Simulation summary

| Crystal | Symmetry | System | Method | Remark | Result |
|---|---|---|---|---|---|
| FeScTeO6 | P42nm | - | r2SCAN+U | - | mean phonon frequency (Fe) 239 cm-1; mean phonon frequency (Sc) 284 cm-1; mean phonon frequency (Te) 256 cm-1; mean phonon frequency (O) 459 cm-1 |
| RbGe3NbO9 | #188 | - | r²SCAN | signs depend on the cell's orientation | piezoelectric stress coefficient (e22) -0.03 C/m² |
| silver thioarsenite (Ag3AsS3) | #161 | - | r2SCAN+SOC | - | undoped carriers of each sign (900 K) 2.5e+16 per cm³ |
| ordered GaAs0.75P0.25 | #215 | positive charge carriers (holes) | r2SCAN+SOC | - | Seebeck coefficient at 300 K (doping 1e+18 per cm³) 444 μV/K; Seebeck coefficient at 300 K (doping 1e+19 per cm³) 253 μV/K; Seebeck coefficient at 300 K (doping 1e+20 per cm³) 106 μV/K; Seebeck coefficient at 300 K (doping 1e+21 per cm³) 40 μV/K |
| MgMn2V2O8 | Amm2 | - | r2SCAN+U | - | rms displacement along one axis at 0 K (Mg) 0.058 Å; rms displacement along one axis at 0 K (Mn) 0.045 Å; rms displacement along one axis at 0 K (V) 0.040 Å; rms displacement along one axis at 0 K (O) 0.061 Å |
| Ag2SrGeSe2S2 | #5 | - | r²SCAN | signs depend on the cell's orientation | piezoelectric strain coefficient (d14) -5.6 pC/N; piezoelectric strain coefficient (d16) -2.1 pC/N; piezoelectric strain coefficient (d21) -8.2 pC/N; piezoelectric strain coefficient (d22) 13.2 pC/N; piezoelectric strain coefficient (d23) -4.0 pC/N; piezoelectric strain coefficient (d25) -18.6 pC/N |
| CdI2-type magnesium iodide | - | - | r2SCAN+rVV10 | - | mean phonon frequency (Mg) 193 cm-1; mean phonon frequency (I) 80 cm-1 |
| SnSr2Te2S2 | #11 | - | HSE06+SOC | - | undoped conductivity over relaxation time (best conducting, 600 K) 0.0018 ×10¹⁸ per Ω m s; undoped conductivity over relaxation time (best conducting, 900 K) 0.056 ×10¹⁸ per Ω m s; undoped conductivity over relaxation time (second, 600 K) 0.00075 ×10¹⁸ per Ω m s; undoped conductivity over relaxation time (second, 900 K) 0.022 ×10¹⁸ per Ω m s; undoped conductivity over relaxation time (third, 600 K) 0.00028 ×10¹⁸ per Ω m s; undoped conductivity over relaxation time (third, 900 K) 0.0082 ×10¹⁸ per Ω m s |
| NbS2Br2 | C2/m | at 600 K | r2SCAN+rVV10 | - | lattice thermal conductivity within one 100 nm grain (a) 2.1 W/(m K); lattice thermal conductivity within one 100 nm grain (b) 2.9 W/(m K); lattice thermal conductivity within one 100 nm grain (c) 0.62 W/(m K) |
| AlInZnTeSe3 | #1 | - | r2SCAN+SOC | - | undoped Seebeck coefficient with scattering by density of states (900 K) -894 μV/K |
| SnMg2F6 | #162 | at T = 300 K | r²SCAN | - | frequency below which heat is carried (50%) 75 cm-1; frequency below which heat is carried (90%) 289 cm-1 |
| Zn3Cs4F10 | #64 | - | r²SCAN | - | vibrational free energy (50 K) 34 meV/atom; vibrational free energy (100 K) 29 meV/atom; vibrational free energy (200 K) 9 meV/atom; vibrational free energy (298 K) -22 meV/atom; vibrational free energy (600 K) -157 meV/atom; vibrational free energy (1000 K) -396 meV/atom |
| LaCsP4O12 | #4 | - | r²SCAN | signs depend on the cell's orientation | piezoelectric strain coefficient (d34) -0.5 pC/N; piezoelectric strain coefficient (d36) 5.1 pC/N |
| Ca2AsPO7 | #8 | electron carriers | r2SCAN+SOC | - | Seebeck coefficient at 900 K (doping 1e+18 per cm³) -568 μV/K; Seebeck coefficient at 900 K (doping 1e+19 per cm³) -371 μV/K; Seebeck coefficient at 900 K (doping 1e+20 per cm³) -184 μV/K; Seebeck coefficient at 900 K (doping 1e+21 per cm³) -52 μV/K |
| zinc succinate (ZnH4C4O4) | #5 | - | r²SCAN | signs depend on the cell's orientation | electrons' part of the Pockels coefficient (r41) -0.13 pm/V; electrons' part of the Pockels coefficient (r43) 0.48 pm/V; electrons' part of the Pockels coefficient (r22) 0.35 pm/V; electrons' part of the Pockels coefficient (r32) 0.49 pm/V; electrons' part of the Pockels coefficient (r63) -0.20 pm/V; electrons' part of the Pockels coefficient (r12) -0.49 pm/V |
| Sr2HfTiO6 | Fm-3m | - | r²SCAN | has imaginary modes | most imaginary phonon frequency -132 cm-1; highest phonon frequency 861 cm-1 |
| Ca(VO)2(PO4)2 | Fdd2 | - | r2SCAN+U | - | computed non-polar reference's band gap 0.98 eV |
| Sc2TeSe2 | #71 | - | r2SCAN+rVV10 | - | highest phonon frequency 312 cm-1; highest longitudinal phonon frequency at gamma 312 cm-1; mean phonon frequency 153 cm-1; Debye temperature of the mean phonon frequency 294 K; widest phonon gap 0 cm-1; zero point energy 28.5 meV/atom |
| kilchoanite (tricalcium disilicate) | - | positive charge carriers (holes) | r2SCAN+SOC | The holes are so heavy that they may hop rather than move in bands, which the calculation assumes | Seebeck coefficient at 600 K (doping 1e+18 per cm³) 807 μV/K; Seebeck coefficient at 600 K (doping 1e+19 per cm³) 608 μV/K; Seebeck coefficient at 600 K (doping 1e+20 per cm³) 410 μV/K; Seebeck coefficient at 600 K (doping 1e+21 per cm³) 213 μV/K |
| CaSr5S6 | #12 | - | r2SCAN+rVV10 and r2SCAN | - | strongest infrared line 183 cm-1; strongest infrared line's intensity 824 km/mol; total infrared intensity 4359 km/mol; highest polar longitudinal frequency 304 cm-1 |
| SrZn(SeO4)2 | R-3 | holes | r2SCAN+SOC | The holes are so heavy that they may hop rather than move in bands, which the calculation assumes | highest power factor over relaxation time (300 K) 23 ×10¹⁰ W/(m K² s); highest power factor over relaxation time (600 K) 27 ×10¹⁰ W/(m K² s); highest power factor over relaxation time (900 K) 27 ×10¹⁰ W/(m K² s) |
| Sr4Al6O12(SO4) | I-43m | holes | HSE06+SOC | - | Seebeck coefficient at 600 K (doping 1e+18 per cm³) 666 μV/K; Seebeck coefficient at 600 K (doping 1e+19 per cm³) 468 μV/K; Seebeck coefficient at 600 K (doping 1e+20 per cm³) 274 μV/K; Seebeck coefficient at 600 K (doping 1e+21 per cm³) 99 μV/K |
| SnSi2O6 | #15 | - | r²SCAN | - | mean phonon frequency (Sn) 212 cm-1; mean phonon frequency (Si) 594 cm-1; mean phonon frequency (O) 525 cm-1 |
| Bi4Au3La3 | #220 | - | r2SCAN+rVV10 and r2SCAN | signs depend on the cell's orientation | piezoelectric stress coefficient (e14) -0.39 C/m² |